First-principles data

LDA run on polar Pca2₁ Hf₀.₅Zr₀.₅O₂ containing Zn on 3.12% of cation sites together with compensating O-site vacancies on 1.56% of O sites, film constrained in plane to the (111) net of the polar phase, biaxially strained by 0%, own lowest-energy orientation, alloy modeled by one Zr₁₆Hf₁₅ZnO₆₃ SQS (remark: not checked against measurements) finished: shortest axis of the pseudocubic unit cell = 5.000 angstrom, intermediate pseudocubic lattice parameter = 5.024 angstrom, long-axis lattice parameter of the pseudocubic cell = 5.195 angstrom
HSE06 run on monoclinic P21/c HfO₂ co-doped with Al (6.25%) and W (3.12%) on the cation sublattice, no applied stress, one SQS realization with cell contents Hf₂₉Al₂WO₆₄ (remark: not checked against measurements) finished: shortest axis of the pseudocubic unit cell = 5.100 angstrom, intermediate pseudocubic lattice parameter = 5.124 angstrom, long-axis lattice parameter of the pseudocubic cell = 5.311 angstrom
r2SCAN+rVV10 run on tetragonal (P42/nmc) Hf0.25Zr0.75O2 with Ti on 3.12% of the cation sites, stress-free, one quasi-random Zr24Hf7TiO64 cell (remark: not checked against measurements) finished: shortest axis of the pseudocubic unit cell = 5.068 angstrom, intermediate pseudocubic lattice parameter = 5.069 angstrom, long-axis lattice parameter of the pseudocubic cell = 5.195 angstrom
PBEsol run on polar orthorhombic (Pca21) Hf0.5Zr0.5O2 with Gd on 12.5% of the cation sites and compensating vacancies on 3.12% of the O sites, clamped to the polar phase's (111) plane at -2% biaxial strain, in its own lowest orientation, one quasi-random Hf14Zr14Gd4O62 cell (remark: not checked against measurements) finished: shortest axis of the pseudocubic unit cell = 5.068 angstrom, intermediate pseudocubic lattice parameter = 5.105 angstrom, long-axis lattice parameter of the pseudocubic cell = 5.211 angstrom
r2SCAN+rVV10 run on antipolar Pbca-Hf₀.₅Zr₀.₅O₂ with 12.5% of the host cations replaced by lanthanum and 3.12% of the oxygen sites left vacant to compensate, film constrained in plane to the (001) net of the polar phase, biaxially strained by +2%, own lowest-energy orientation, alloy modeled by one Hf₁₄Zr₁₄La₄O₆₂ SQS (remark: not checked against measurements) finished: shortest axis of the pseudocubic unit cell = 5.014 angstrom, intermediate pseudocubic lattice parameter = 5.214 angstrom, long-axis lattice parameter of the pseudocubic cell = 5.393 angstrom
PBEsol run on non-polar Pbcn phase of HfO₂ with 3.12% of the cations replaced by Ca and 6.25% by Nb, no applied stress, one SQS realization with cell contents Hf₂₉Nb₂CaO₆₄ (remark: not checked against measurements) finished: shortest axis of the pseudocubic unit cell = 4.904 angstrom, intermediate pseudocubic lattice parameter = 5.200 angstrom, long-axis lattice parameter of the pseudocubic cell = 5.724 angstrom
LDA run on antipolar Pbca-HfO₂ with 6.25% of the host cations replaced by barium and 3.12% of the oxygen sites left vacant to compensate, film constrained in plane to the (001) net of the polar phase, biaxially strained by -2%, own lowest-energy orientation, alloy modeled by one Hf₃₀Ba₂O₆₂ SQS (remark: not checked against measurements) finished: shortest axis of the pseudocubic unit cell = 4.873 angstrom, intermediate pseudocubic lattice parameter = 5.121 angstrom, long-axis lattice parameter of the pseudocubic cell = 5.228 angstrom
PBEsol run on antipolar Pbca-Hf₀.₅Zr₀.₅O₂ with 12.5% of the host cations replaced by gallium and 3.12% of the oxygen sites left vacant to compensate, film constrained in plane to the (111) net of the polar phase, biaxially strained by 0%, own lowest-energy orientation, alloy modeled by one Hf₁₄Zr₁₄Ga₄O₆₂ SQS (remark: not checked against measurements) finished: shortest axis of the pseudocubic unit cell = 4.995 angstrom, intermediate pseudocubic lattice parameter = 5.051 angstrom, long-axis lattice parameter of the pseudocubic cell = 5.223 angstrom
r2SCAN+rVV10 run on antipolar orthorhombic (Pbca) HfO2 with Se on 3.12% of the anion sites, fully relaxed Hf₃₂O₆₂Se₂ supercell (remark: not checked against measurements) finished: shortest axis of the pseudocubic unit cell = 5.039 angstrom, intermediate pseudocubic lattice parameter = 5.077 angstrom, long-axis lattice parameter of the pseudocubic cell = 5.264 angstrom
r2SCAN+rVV10 run on antipolar orthorhombic (Pbca) HfO2 with Y on 12.5% of the cation sites and compensating vacancies on 3.12% of the O sites, with the dopants filling adjacent cation planes in turn, normal to the polar phase's b axis, stress-free, Hf28Y4O62 cell finished: shortest axis of the pseudocubic unit cell = 5.061 angstrom, intermediate pseudocubic lattice parameter = 5.104 angstrom, long-axis lattice parameter of the pseudocubic cell = 5.222 angstrom
PBEsol run on monoclinic P21/c ZrO₂ co-doped with Ge (6.25%) and Sn (6.25%) on the cation sublattice, no applied stress, one SQS realization with cell contents Zr₂₈Ge₂Sn₂O₆₄ (remark: not checked against measurements) finished: shortest axis of the pseudocubic unit cell = 5.114 angstrom, intermediate pseudocubic lattice parameter = 5.144 angstrom, long-axis lattice parameter of the pseudocubic cell = 5.345 angstrom
r2SCAN+rVV10 run on P42/nmc tetragonal Hf₀.₅Zr₀.₅O₂, Sr on 6.25% of cation sites, compensating O vacancies on 3.12% of O sites, film constrained in plane to the (001) net of the polar phase, biaxially strained by +2%, own lowest-energy orientation, alloy modeled by one Hf₁₅Zr₁₅Sr₂O₆₂ SQS (remark: not checked against measurements; the tetragonal cell is distorted, and is tetragonal only on average) finished: shortest axis of the pseudocubic unit cell = 5.053 angstrom, intermediate pseudocubic lattice parameter = 5.146 angstrom, long-axis lattice parameter of the pseudocubic cell = 5.380 angstrom
r2SCAN+rVV10 run on antipolar orthorhombic (Pbca) ZrO2 with Ga on 6.25% of the cation sites and compensating vacancies on 1.56% of the O sites, clamped to the polar phase's (001) plane at -2% biaxial strain, in its own lowest orientation, one quasi-random Zr30Ga2O63 cell (remark: not checked against measurements) finished: shortest axis of the pseudocubic unit cell = 4.950 angstrom, intermediate pseudocubic lattice parameter = 5.156 angstrom, long-axis lattice parameter of the pseudocubic cell = 5.247 angstrom
PBEsol run on tetragonal (P42/nmc) HfO₂ supercell with 12.5 La atoms per 100 cation sites and 3.12 compensating vacancies per 100 O sites, with the dopants filling consecutive cation planes stacked along [001] of the polar phase, fully relaxed Hf₂₈La₄O₆₂ supercell (remark: not checked against measurements; the tetragonal cell is distorted, and is tetragonal only on average) finished: shortest axis of the pseudocubic unit cell = 5.115 angstrom, intermediate pseudocubic lattice parameter = 5.156 angstrom, long-axis lattice parameter of the pseudocubic cell = 5.170 angstrom
r2SCAN run on polar orthorhombic HfO₂ (space group 29) with a cation-site Ce fraction of 12.5%, film constrained in plane to the (001) net of the polar phase, biaxially strained by -2%, own lowest-energy orientation, alloy modeled by one Hf₂₈Ce₄O₆₄ SQS (remark: not checked against measurements) finished: shortest axis of the pseudocubic unit cell = 4.983 angstrom, intermediate pseudocubic lattice parameter = 5.183 angstrom, long-axis lattice parameter of the pseudocubic cell = 5.313 angstrom
PBEsol run on Hf₀.₅Zr₀.₅O₂ in the monoclinic P21/c phase, Y substituting on 3.12% of cation sites and F on 1.56% of anion sites, no applied stress, one SQS realization with cell contents Zr₁₆Hf₁₅YO₆₃F (remark: not checked against measurements) finished: shortest axis of the pseudocubic unit cell = 5.126 angstrom, intermediate pseudocubic lattice parameter = 5.199 angstrom, long-axis lattice parameter of the pseudocubic cell = 5.294 angstrom
r2SCAN+rVV10 run on P42/nmc tetragonal Hf₀.₂₅Zr₀.₇₅O₂, Ga on 12.5% of cation sites, compensating O vacancies on 3.12% of O sites, no applied stress, one SQS realization with cell contents Zr₂₁Hf₇Ga₄O₆₂ (remark: not checked against measurements; the tetragonal cell is distorted, and is tetragonal only on average) finished: shortest axis of the pseudocubic unit cell = 5.057 angstrom, intermediate pseudocubic lattice parameter = 5.083 angstrom, long-axis lattice parameter of the pseudocubic cell = 5.146 angstrom
LDA run on vacancy-compensated antipolar Pbca-Hf₀.₅Zr₀.₅O₂ (3.12 cation% Al, 3.12 cation% Gd, 1.56% of O sites vacant), no applied stress, one SQS realization with cell contents Hf₁₅Zr₁₅AlGdO₆₃ (remark: not checked against measurements) finished: shortest axis of the pseudocubic unit cell = 4.973 angstrom, intermediate pseudocubic lattice parameter = 5.025 angstrom, long-axis lattice parameter of the pseudocubic cell = 5.187 angstrom
PBEsol run on non-polar orthorhombic (Pbcn) ZrO2 with S on 6.25% of the anion sites, fully relaxed Zr₃₂O₆₀S₄ supercell (remark: not checked against measurements) finished: shortest axis of the pseudocubic unit cell = 5.076 angstrom, intermediate pseudocubic lattice parameter = 5.241 angstrom, long-axis lattice parameter of the pseudocubic cell = 5.644 angstrom
PBEsol run on polar Pca2₁ ZrO₂ containing Sr on 6.25% of cation sites together with compensating O-site vacancies on 3.12% of O sites, film constrained in plane to the (111) net of the polar phase, biaxially strained by -2%, own lowest-energy orientation, alloy modeled by one Zr₃₀Sr₂O₆₂ SQS (remark: not checked against measurements) finished: shortest axis of the pseudocubic unit cell = 5.036 angstrom, intermediate pseudocubic lattice parameter = 5.104 angstrom, long-axis lattice parameter of the pseudocubic cell = 5.238 angstrom
r2SCAN run on non-polar orthorhombic (Pbcn) HfO2 with Pr on 6.25% of the cation sites and compensating vacancies on 1.56% of the O sites, stress-free, one quasi-random Hf30Pr2O63 cell (remark: not checked against measurements) finished: shortest axis of the pseudocubic unit cell = 4.960 angstrom, intermediate pseudocubic lattice parameter = 5.239 angstrom, long-axis lattice parameter of the pseudocubic cell = 5.713 angstrom
r2SCAN run on non-polar orthorhombic (Pbcn) Hf0.5Zr0.5O2 with Ba on 6.25% of the cation sites and W on 6.25% of the cation sites, stress-free, one quasi-random Hf14Zr14Ba2W2O64 cell (remark: not checked against measurements) finished: shortest axis of the pseudocubic unit cell = 5.008 angstrom, intermediate pseudocubic lattice parameter = 5.198 angstrom, long-axis lattice parameter of the pseudocubic cell = 5.698 angstrom
r2SCAN+rVV10 run on antipolar orthorhombic (Pbca) Hf0.5Zr0.5O2 with Sc on 12.5% of the cation sites and compensating vacancies on 3.12% of the O sites, clamped to the polar phase's (111) plane at +2% biaxial strain, in its own lowest orientation, one quasi-random Hf14Zr14Sc4O62 cell (remark: not checked against measurements) finished: shortest axis of the pseudocubic unit cell = 5.066 angstrom, intermediate pseudocubic lattice parameter = 5.123 angstrom, long-axis lattice parameter of the pseudocubic cell = 5.247 angstrom
LDA run on tetragonal polymorph of Hf₀.₅Zr₀.₅O₂ (P42/nmc) with 6.25% of its cation sites taken by Sc and 6.25% by P, no applied stress, one SQS realization with cell contents Hf₁₄Zr₁₄Sc₂P₂O₆₄ (remark: not checked against measurements; the tetragonal cell is distorted, and is tetragonal only on average) finished: shortest axis of the pseudocubic unit cell = 5.013 angstrom, intermediate pseudocubic lattice parameter = 5.039 angstrom, long-axis lattice parameter of the pseudocubic cell = 5.115 angstrom